RPBE//rev-vdW-DF2 gives adsorbed AlCl₃ on θ-CuAl₂(101) with mixed Al/Cu termination (remark: the same calculation in rev-vdW-DF2 missed its lab check on binding energies) a harmonic free energy of adsorption at 10 Pa (200 °C) of 0.43 eV, a harmonic free energy of adsorption at 10 Pa (300 °C) of 0.67 eV and a harmonic free energy of adsorption at 10 Pa (400 °C) of 0.91 eV. DFT-HSE06 gives a Si dangling bond (backed by three N) with B in place of the Si near the interface of SiO2 on Si3N4 (6.8 Å into the amorphous Si3N4 from interface 1) (remark: one site in one model; a metastable level; the carrier is trapped on other atoms nearby; this method missed its lab check) a transition level above valence band of amorphous Si3N4 (-1/-2) of 2.61 eV. rev-vdW-DF2 gives substitutional Mg at a top-layer Si site of the Si/Ti-terminated Ti₅Si₃(0001) surface (Mg moves off-site on relaxation) (remark: this method missed its lab check on pure metals; not fully relaxed; reference state: run without spin, though it may be magnetic) a segregation energy (from the like site 5.1 Å deep, negative if this site is favored) of -1.70 eV. optB88-vdW//rev-vdW-DF2 gives atomic Br adsorbed on Si-terminated Mo3Si(110) precovered with 14.8 Si per nm² (1.35 nm² cell) (remark: the same calculation in rev-vdW-DF2 missed its lab check on clean surfaces; the surface itself rearranges; the layer has a lower arrangement that the search missed) an adsorption energy (negative if bound) of -2.97 eV and a change in adsorption energy from the clean surface (positive if weaker) of -0.04 eV.